r2SCAN gives a Ga atom (with a share of the trapped electrons; neighbours O at 1.86, 1.92 and 2.02 Å; nearest metal In at 2.68 Å; 2.37 Å from the defect) at interstitial H (charge -1; as a hydroxyl; nearest metals Ga at 2.3 Å, Ga at 2.4 Å, In at 2.8 Å, In at 3.0 Å and In at 3.1 Å) in amorphous In-Ga-O with In:Ga = 3:1 (remark: a learned potential made the glass; it may ionize in a larger cell; metals trap two of the electrons, and in HSE06 such forms are almost never as stable as charge +1) a gain of s electrons in the atom's sphere (relative to the same atom without the defect) of 0.14.

r2SCAN gives a Ga atom (with a share of the trapped electrons; neighbours O at 1.84, 1.97 and 1.98 Å; nearest metal Ga at 2.41 Å; 3.88 Å from the defect) at interstitial H (charge -1; as a hydroxyl; nearest metals Ga at 2.4 Å, Ga at 2.6 Å, Ga at 2.7 Å, Zn at 3.0 Å and Ga at 3.2 Å) in amorphous Ga-Zn-O with Ga:Zn = 5:1 (remark: a learned potential made the glass; metals trap two of the electrons) a gain of s electrons in the atom's sphere (relative to the same atom without the defect) of 0.14.

r2SCAN gives a Zn atom (with a share of the trapped electrons; neighbours O at 1.99, 2.03 and 2.13 Å; nearest metal Ga at 2.47 Å; 2.48 Å from the defect) at interstitial H (charge -1; as a hydroxyl; nearest metals Zn at 2.4 Å, Ga at 2.4 Å, Zn at 2.5 Å, Zn at 2.7 Å and Zn at 2.7 Å) in amorphous Ga-Zn oxide (Ga:Zn = 1:5) (remark: a learned potential made the glass; metals trap two of the electrons, and in HSE06 such forms are almost never as stable as charge +1; includes a lasting rearrangement of the glass) a gain of s electrons in the atom's sphere (relative to the same atom without the defect) of 0.07.

r2SCAN gives an In atom (with a share of the trapped electrons; neighbours O at 2.12, 2.14 and 2.15 Å; nearest metal Ga at 2.72 Å; 3.57 Å from the defect) at interstitial H (charge -1; as a hydroxyl; nearest metals Ga at 2.5 Å, Ga at 2.5 Å, Ga at 2.7 Å, Ga at 2.9 Å and Zn at 2.9 Å) in amorphous In-Ga-Zn-O (In:Ga:Zn = 1:4:1) (remark: a learned potential made the glass; metals trap two of the electrons, and in HSE06 such forms are almost never as stable as charge +1; includes a lasting rearrangement of the glass) a gain of s electrons in the atom's sphere (relative to the same atom without the defect) of 0.24.

r2SCAN gives an In atom (with a share of the trapped electrons; neighbours O at 2.14, 2.16, 2.21 and 2.62 Å; nearest metal Zn at 2.65 Å; 3.39 Å from the defect) at interstitial H (charge -1; as a hydroxyl; nearest metals Zn at 2.4 Å, Zn at 2.6 Å, In at 2.7 Å, In at 2.8 Å and In at 2.8 Å) in amorphous In-Zn-O with In:Zn = 2:1 (remark: a learned potential made the glass; it may ionize in a larger cell; metals trap two of the electrons, and in HSE06 such forms are almost never as stable as charge +1) a gain of s electrons in the atom's sphere (relative to the same atom without the defect) of 0.20.

r2SCAN gives an In atom (with a share of the trapped electrons; neighbours O at 2.15, 2.23, 2.24, 2.26 and 2.61 Å; nearest metal In at 3.12 Å; 4.34 Å from the defect) at interstitial H (charge -1; as a hydroxyl; nearest metals Ga at 2.5 Å, In at 2.6 Å, Zn at 2.6 Å, Zn at 3.0 Å and In at 3.1 Å) in amorphous In-Ga-Zn oxide (In:Ga:Zn = 3:2:1) (remark: a learned potential made the glass; it may ionize in a larger cell; metals trap two of the electrons, and in HSE06 such forms are almost never as stable as charge +1; includes a lasting rearrangement of the glass) a gain of s electrons in the atom's sphere (relative to the same atom without the defect) of 0.11.

r2SCAN gives a Ga atom (with a share of the trapped electrons; neighbours O at 1.86, 1.89 and 1.95 Å; nearest metal Ga at 2.58 Å; 1.44 Å from the defect) at an O vacancy with one H 2.1 Å away (charge -1; as H on metal; the missing O was bonded to 2 Ga and 1 Zn; the metals nearest to the vacant site are Ga at 1.4 Å, Ga at 1.4 Å, Zn at 1.9 Å, Ga at 3.8 Å and In at 3.8 Å) in underdense amorphous InGaZnO₄ of density 5.24 g/cm³ (remark: a learned potential made the glass; metals trap two of the electrons, and in HSE06 such forms are almost never as stable as charge +1) a gain of s electrons in the atom's sphere (relative to the same atom without the defect) of 0.11.

r2SCAN gives a Zn atom (with a share of the trapped electrons; neighbours O at 1.95, 2.00 and 2.09 Å; nearest metal Zn at 2.59 Å; 4.69 Å from the defect) at interstitial H (charge -1; as a hydroxyl; nearest metals Zn at 2.3 Å, Zn at 2.5 Å, Zn at 2.5 Å, Zn at 2.6 Å and Ga at 2.9 Å) in amorphous In-Ga-Zn-O (In:Ga:Zn = 1:1:4) (remark: a learned potential made the glass; it may ionize in a larger cell; metals trap two of the electrons, and in HSE06 such forms are almost never as stable as charge +1; includes a lasting rearrangement of the glass) a gain of s electrons in the atom's sphere (relative to the same atom without the defect) of 0.07.